At the r²SCAN level, Ba2Lu2O5 in C2/m shows a formation energy per atom of -3.36 eV per atom. According to r²SCAN, a Nb-for-U substitution (20-fold site) in rhombohedral UCo3 in #166 (11.1% Nb) has an average DOS within approximately ±0.4 eV of the Fermi level of 1.417 states/eV per atom. According to LDA, a slab model of the (110) surface of InMnI3 (about 8 Å thick (on the ordered crystal's own axes), with Br for the outermost I) has a net magnetization of 1.00 μB/atom. According to rev-vdW-DF2, the (100) surface of LaPdCuSn2 in P4/nmm (9.0 Å film) has an average DOS within approximately ±0.2 eV of the Fermi level of 0.640 states/eV per atom. At the r2SCAN+D3(BJ)-ATM level, a neutral S vacancy in rhombohedral SrCaSSe in #160 (28-atom cell) shows a calculated largest gap near E_F of 2.011 eV and a calculated energy of the lowest unoccupied state relative to the highest occupied state of 0.371 eV. According to HSE06, the orthorhombic Hg2Zn3S2Te3 (010) surface in #44 (6.4 Å film) has an E_vac − E_VBM of 5.16 eV. At the SCAN+rVV10 level, the (010) surface of InGa2PSb2 in Cm (8.5 Å film) shows an E_vac − E_VBM of 4.88 eV. According to HSE06, CrBO4 in I-4 has a calculated bandgap of 2.44 eV. At the HSE06 level, BeZnTeS in Cm shows a calculated bandgap of 2.39 eV. At the PBEsol level, Cd substituting for V in tetragonal scheelite BiVO4 in I41/a (1 in 4) (remark: doubtful: the moment doesn't fit the electron count, so bands are partly filled on this k-mesh) shows a total spin moment per cell of 0.514 μB and a largest local spin magnetic moment μ_spin of 0.113 μB. According to r²SCAN, SrCaAuO2Cl in P2/m has a directionally averaged hole effective mass (harmonic mean) of 4.910 m₀ and a ΔE_mix vs. R-3m Ca2AuO2Cl and R-3m Sr2AuO2Cl of 8.259 meV per atom. According to PBEsol, a Fe-for-W substitution in hexagonal WRh3 in #194 (1 in 6) has an average DOS within approximately ±0.4 eV of the Fermi level of 0.758 states/eV per atom, a spin polarization P close to the Fermi level of 8.01 %, a total spin moment per cell of 4.283 μB and a largest local spin magnetic moment μ_spin of 3.152 μB. According to HSE06, a neutral La vacancy in rhombohedral CaLaPTe in #160 (28-atom cell) (remark: doubtful) has a total spin moment per cell of 3 μB. At the MACE-MPA-0 (machine-learned potential) level, the orthorhombic MgY6Ru5 (001) surface in #71 (14.4 Å film) shows a specific surface energy of 1.27 J/m^2. According to PBEsol, a Mn-for-Fe substitution in tetragonal FePtPdNi5 in #123 (1 in 4) has a cell parameter a of 3.671 Å, a c-axis lattice parameter of 6.973 Å, a mean distance between the dopant and its 12 nearest neighbours of 2.509 Å and a lattice volume change on a per-atom basis of 0.253 %. At the BEEF-vdW level, the orthorhombic Y3CuO (100) surface in #63 (5.3 Å film) (remark: doubtful: it includes the strain energy of another functional's geometry) shows a specific surface energy of 1.21 J/m^2. At the r2SCAN+SOC level, the tetragonal GaGe2Sb (110) surface in #122 (10.4 Å film) shows an average DOS within approximately ±0.2 eV of the Fermi level of 0.129 states/eV per atom. At the HSE06 level, triclinic Cs2Hg3I8 in #1 shows a calculated largest gap near E_F of 2.817 eV and a calculated energy of the lowest unoccupied state relative to the highest occupied state of 2.817 eV. According to PBEsol, the rhombohedral Ni3Sn2 (10-11) surface in #166 (13.2 Å film) has a work function Φ of 4.53 eV. According to HISS, the monoclinic Ba2BiSbO6 (010) surface (9.0 Å film) has an electron affinity (EA) of 3.51 eV. According to mBEEF, a neutral Ag antisite on the Al site (next to 8 Al and 4 Ti) in tetragonal TiAgCuAl9 in #99 (24-atom cell) has an average DOS within approximately ±0.4 eV of the Fermi level of 0.422 states/eV per atom. According to EAM (force field), the monoclinic Ti6CoCu5 (001) surface in #12 (12.6 Å film) has a specific surface energy of 1.57 J/m^2. At the PBEsol level, the (010) surface of IrPdSi2 in P21/m (10.5 Å film) shows a work function Φ of 4.80 eV. At the vdW-DF-cx level, the trigonal Nb4V2Mo3 (11-20) surface in #164 (9.0 Å film) shows a work function Φ of 4.18 eV.